Computed values

| formula | symmetry | system | method | result |
|---|---|---|---|---|
| VFeCo4Ga2 | P4/mmm, No. 123 | - | r2SCAN | maximum on-site magnetic moment 3.09 μB; saturation magnetization 0.00 T; absolute spin polarisation at the Fermi level 0.00 %; energy of the lowest non-ferromagnetic order relative to the ferromagnetic state -14 meV per magnetic atom |
| ordered Cd0.75Zn0.25S | Pmn21, No. 31 | - | r²SCAN+rVV10 | κL along a at 300 K (BTE, r2SCAN) 6.91 W/(m·K); b-axis lattice thermal conductivity at 300 K from the Boltzmann transport equation with r2SCAN 6.66 W/(m·K); lattice contribution to the c-axis thermal conductivity at 300 K from Boltzmann transport theory at the r2SCAN level 7.74 W/(m·K); MFP below which phonons contribute 50% of κ_lat at 300 K (r²SCAN, BTE) 121.0 nm; average lattice thermal conductivity κL at 300 K without isotope scattering (Boltzmann transport equation, r2SCAN) 7.35 W/(m·K); four-phonon contribution to the total scattering rate of heat-carrying phonons at 300 K (dispersion-corrected r2SCAN) 26.7 % |
| CdMnAl4S8 | P-4, No. 81 | - | r²SCAN+rVV10 | maximum on-site magnetic moment 4.23 μB; saturation magnetization 0.00 T; energy of the lowest non-ferromagnetic order relative to the ferromagnetic state -3 meV per magnetic atom |
| ZnV3O7 | Pnma | - | HSE06 | calculated minimum direct energy gap 3.38 eV |
| V2Ni | P42/mnm, No. 136 | - | r2SCAN | compression modulus 215 GPa |
| MgAuInSe3 | Cm, No. 8 | start: HSE06 | G₀W₀@HSE06 with spin-orbit coupling | calculated band-gap energy 0.99 eV |
| MgAl2GeN4 | I-42m, No. 121 | - | phonons at Γ and the response to a field (r²SCAN) | static dielectric constant εs (AMSET input) 8.3; effective POP energy 102 meV |
| CaZn2F6 | C2/m, No. 12 | - | r2SCAN | volume 13.5 Å³ per atom |